Simulation summary

## N at the Cu/rock-salt TaN coincidence interface (Cu(111) ∥ TaN(111), Ta-terminated), most stable interstitial site, one solute atom per 0.72 nm², matched at 13:9 surface cells, rotated by 13.9°, TaN strained by -2.3% and -2.3%
r2SCAN results
remark: not checked against measurements; an idealized interface, with no sites tried inside the TaN; the partner has distorted
segregation energy from an interstitial site in bulk Cu (negative if bound): -2.78 eV